Formula; Symmetry; System; Method; Remark; Result
LiAlSi; F-43m; -; r2SCAN; -; "G-modulus 61 GPa; elastic modulus (E) 141 GPa"
Fe5Al6; I4/mmm; -; r2SCAN; -; computed energy gap 0.00 eV
MnFeB; C2/m; -; r2SCAN; -; "G-modulus 135 GPa; elastic modulus (E) 325 GPa"
Cu2BeSnTe4; I-4; -; HSE06; -; net magnetization 0.00 μB per atom
NbSe2Cl2; P-1; Ru on Se's site; the study of a defect (r²SCAN+rVV10, against HSE06's band edges); -; defect formation energy at mid-gap under the most favorable growth conditions 3.69 eV
SrAg5; P6/mmm; -; r2SCAN; -; net magnetization 0.00 μB per atom
ordered Cd0.8Zn0.2Se; I-4m2; -; r²SCAN+rVV10; -; "theoretical density 5.57 g/cm3; ΔE vs. competing phases 10 meV per atom; cohesive energy 2.79 eV per atom"
Mg16Zr32BN15; R-3m; no spin; r2SCAN; -; mean atomic volume 18.2 Å^3/atom
Ba2HfO4; I4/mmm; -; evGW0 from r²SCAN; -; minimum vertical QP gap in eigenvalue-only self-consistent GW with fixed W (evGW0) 5.74 eV
Ge2Te3; P-1; -; r²SCAN+rVV10; -; ΔH_f -0.04 eV per atom
PbNd2Si2S8; Cc; -; r2SCAN; 4f moments left out; net magnetization 0.00 μB per atom
ordered Hf0.5Zr0.5S3; Pm; -; G0W0 with spin-orbit coupling; -; computed energy gap 2.24 eV
Nd4AlSe3; I4/mmm; -; r²SCAN+rVV10; 4f moments left out; net magnetization 0.00 μB per atom
CrWO4; Cmmm; -; r2SCAN; -; "G-modulus 124 GPa; elastic modulus (E) 318 GPa"
ZnSnSb2(112); I-42d; -; r2SCAN; may be polar; E_surf 0.57 J/m²
LaMg4Ag2; P42/mnm; -; r²SCAN+rVV10; -; "theoretical density 4.72 g/cm3; ΔE vs. competing phases -4 meV per atom; cohesive energy 2.74 eV per atom; DOS at E_F 0.47 per eV per atom"